At the mBEEF level, the (11-20) face of trigonal CrKS2 (P-3m1, trigonal) (5.4 Å film) (remark: doubtful: it includes the strain energy of another functional's geometry) shows a surface energy of 0.74 J m⁻².
According to DFT-HSE06, the (100) face of monoclinic Y5CS5 (C2/m, monoclinic) (17.2 Å film) has an E_vac − EF of 3.05 eV.
At the DFT-HSE06 level, the (110) face of orthorhombic PtMo2Nb (Ama2, orthorhombic) (10.2 Å film) shows an E_vac − EF of 4.33 eV.
At the DFT-HSE06 level, the (110) face of cubic Zn2IrTa (F-43m, cubic) (6.5 Å film) shows a calculated E_gap of 0.00 eV.
According to DFT-r2SCAN, orthorhombic PbSnHg2Cu4Se8 (Imm2, orthorhombic) has an average distance d_avg from Pb to the 4 nearest atoms of 2.781 angstrom.
According to DFT-HSE06, a neutral Li interstitial in Ga3AlP2As2 (Pm) (32-atom cell) has a calculated largest energy gap near the Fermi level of 1.990 eV and a calculated HOMO-LUMO gap of 0.000 eV.
At the DFT-HSE06 level, a (110) film of Zr3Ag5 (about 7 Å thick) shows a calculated E_gap of 0.00 eV.
According to HSE03, the (100) face of PbFCl-type CeOCl (4.0 Å film) has a net magnetic moment μ of 0.33 Bohr magnetons per atom.